DFT results

DD-PBE0 on HSE06 geometries predicts that interstitial H in HfSiO4 in I41/amd (charge 0, spin 1/2, about C2 symmetry, nucleus: O with 1 Si at 1.64 Å and 2 Hf at 2.12 to 2.29 Å, 1.92 Å from the atom with the most spin, mean of 2 alike) (remark: this charge is never the stable one) has a ¹⁷O A_iso of -53.6 MHz, a ¹⁷O dipolar hyperfine coupling T (A∥ = a_iso + 2T) of -19.9 MHz, a ¹⁷O quadrupole coupling constant of -2.70 MHz and an atomic spin population (Voronoi partitioning) of 0.111 electrons.
PBEsol on HSE06 geometries predicts that C_i in monoclinic HfO2 (charge +1, spin 1/2, about C1 symmetry, nucleus: O with 1 C at 1.41 Å and 3 Hf at 2.16 to 2.32 Å, 1.41 Å from the atom with the most spin) has a ¹⁷O A_iso of -6.63 MHz, a ¹⁷O dipolar hyperfine coupling T (A∥ = a_iso + 2T) of -14.5 MHz, a ¹⁷O quadrupole coupling constant of -6.26 MHz and an atomic spin population (Voronoi partitioning) of 0.092 electrons.
PBEsol on HSE06 geometries gives C_Si in α-quartz SiO2 (charge +1, spin 1/2, about C1 symmetry, nucleus: O with 2 Si at 1.60 to 1.62 Å, 2.58 Å from the atom with the most spin) a ¹⁷O A_iso of 0.20 MHz, a ¹⁷O dipolar hyperfine coupling T (A∥ = a_iso + 2T) of -15.8 MHz, a ¹⁷O quadrupole coupling constant of -4.64 MHz and an atomic spin population (Voronoi partitioning) of 0.093 electrons.
r2SCAN on HSE06 geometries gives Pt on Ga's site in InGaZnO4 in P2/m (Ga and Zn ordered in rows, charge 0, spin 1/2, about Cs symmetry, nucleus: O with 2 Ga at 1.88 to 2.15 Å and 2 Zn at 1.99 Å, 3.61 Å from the atom with the most spin) (remark: in a test radical the isotropic part was over 25% off the all-electron value) a ¹⁷O A_iso of -11.2 MHz and a ¹⁷O dipolar hyperfine coupling T (A∥ = a_iso + 2T) of -1.57 MHz.